DFT results

Task: estimate the r2SCAN result for Si_Ni at the Σ3 (112)[1-10] STGB in CsCl-type NiAl (one solute atom per 0.80 nm²) (remark: not checked against measurements).
Answer: solute segregation energy to the energetically preferred site from a substitutional site in bulk NiAl (negative if bound) -0.60 eV